Computed values

2H-Ag (shear strain of +2.25% between the [11-20] and [0001] directions) was studied in SCC-DFTB (tight binding) (remark: without LO-TO splitting), where its ω_max(Γ) equals 108 cm^-1.
Within DFT (r2SCAN), Pb4PBiO in I4mm, No. 107 (constrained to the Ba4PBiO lattice) (remark: without LO-TO splitting) is found to have an ω_max(Γ) of 398 cm^-1.
Zn2Cd2SSe2Te in Amm2, No. 38 was studied in DFT (r2SCAN) (remark: without LO-TO splitting), where its ω_max(Γ) equals 253 cm^-1.
Ta2Mo3VC3 in P3m1 was studied in PET-OMAD-S (machine-learned potential) (remark: without LO-TO splitting), where its ω_max(Γ) equals 669 cm^-1.
Within PET-OMat-S (machine-learned potential), WAu6Sn in P4/mmm (remark: without LO-TO splitting) is found to have an ω_max(Γ) of 130 cm^-1.
Within MACE-MPA-0 (machine-learned potential), Cu2NiSiO4 in P2/m, No. 10 (+0.8% uniaxial strain parallel to [001]) (remark: without LO-TO splitting) is found to have an ω_max(Γ) of 708 cm^-1.
Within HSEsol, moncheite (PtTe2) (shear strain of +0.75% between the [1-100] and [11-20] directions) (remark: without LO-TO splitting) is found to have an ω_max(Γ) of 182 cm^-1.
CdPbGeO4 in Pmc21, No. 26 was studied in DFT (PBEsol) (remark: without LO-TO splitting), where its ω_max(Γ) equals 500 cm^-1.